Computed values

a mean-field microkinetic model on rev-vdW-DF2 (worse than guessing on published processes) predicts that thermal ALD of molybdenum films on Mo(321) from MoCl4, with CH3OH as the second reactant (doses: 10 Pa for 2 s then 100 Pa for 10 s, with 5 s purges) (remark: this model missed its lab check; every site acts as a step edge in the model; saturation is unsure, as dense layers rebuild the surface; no growth of Mo, with solid MoCl2 favoured; that may be false, as this functional puts deposition too far uphill) has a net growth per cycle (GPC) of Mo at 200 °C of 0.00 atoms/nm² and a net growth per cycle (GPC) of Mo at 300 °C of 0.00 atoms/nm².